| Compound | Symmetry | System | Theory | Remark | Result |
|---|---|---|---|---|---|
| triclinic V3Mn2ReCo3Pt3 | P-1 | +1.5% biaxial strain in the (100) plane | r²SCAN | doubtful | calculated energy band gap 0.0 eV |
| monoclinic Li4Ba2SrCaP4 | C2/m | -0.75% uniaxial strain along [100] | r²SCAN | doubtful | effective mass of electrons 0.50 mₑ |
| rhombohedral InSb4Al2N7 | R3m | - | GGA-PBEsol | - | ρ 5.831 g/cm3; average nearest-neighbor distance 2.071 Å; a-axis length 3.258 Å; length of lattice vector c 70.04 Å; mean bond length between the Sb site and its 4 nearest neighbours 2.338 Å |
| cubic Ag12In3Au | Im-3m | - | PET-OMAD-S (machine-learned potential) | - | V/N 17 Å³/atom |
| tetragonal RuNi2Si2 | I4/mmm | - | PBEsol+SOC | - | mean density of states in a window of roughly ±0.2 eV centred on EF 0.444 states/eV per atom |
| CaO2 | Fm-3m | - | HSE | doubtful: a missing or small moment may come from starting with too little spin, or none | mean density of states in a window of roughly ±0.2 eV centred on EF 1.660 states/eV per atom; mean carrier speed at the Fermi energy 2.725 10⁵ m/s |
| orthorhombic CO2 | Pbcn | - | HSE06+D3 | - | relative energy E_rel (reference: Pa-3 structure) 11.08 meV per atom |
| PbAs | P63/mmc | - | vdW-DF-cx | - | mean density of states in a window of roughly ±0.2 eV centred on EF 0.447 states/eV per atom; mean carrier speed at the Fermi energy 6.445 10⁵ m/s |
| orthorhombic Ti2PtAl3 | Cmmm | +4.5% shear strain between [100] and [010] | optB88-vdW | - | mean density of states in a window of roughly ±0.2 eV centred on EF 0.677 states/eV per atom |
| In4Se5S3 | Cm | Cm order with 52% unlike pairs | vdW-DF2 | doubtful: it includes the strain energy of another functional's geometry | E_rel (reference: Cm ordering, 44% unlike pairs) -3.081 meV per atom |
| Mn2Fe3Pt2Pd | Pmm2 | - | GGA-PBEsol | not the ground state | calculated energy band gap 0.0 eV |
| monoclinic PtFePdNi | P2/m | - | r²SCAN | - | compression modulus 205 GPa |
| trigonal SrRu2O6 | P-31m | - | PET-OMAD-S (machine-learned potential) | - | G_VRH 39.28 GPa; VRH Young's modulus 103.9 GPa; elastic stiffness coefficient c11 227.3 GPa; elastic stiffness coefficient c12 141.5 GPa; elastic stiffness coefficient c13 54.78 GPa; elastic stiffness coefficient c33 85.92 GPa |
| orthorhombic TaAlGe | Cmcm | - | PET-OMat-S (machine-learned potential) | - | G_VRH 71.45 GPa; VRH Young's modulus 183.2 GPa; Poisson's ratio (Voigt–Reuss–Hill average) 0.282; isotropic aggregate VP 5.003 km/s; polycrystalline shear wave velocity 2.756 km/s; θD from elastic constants 359.1 K |
| orthorhombic In5GaN3Sb3 | Pmm2 | - | SevenNet-l3i5 (machine-learned potential) | without LO-TO splitting | highest-frequency Γ mode without LO–TO splitting 388 cm-1 |
| monoclinic VNi2Si | P2_1/m | at 15 GPa | r²SCAN | - | a-axis length 4.810 Å; cell parameter along the b axis 3.681 Å; length of lattice vector c 5.052 Å; ρ 7.571 g/cm3; average nearest-neighbor distance 2.303 Å; shortest center-to-vertex distance in the Ni coordination polyhedron 2.222 Å |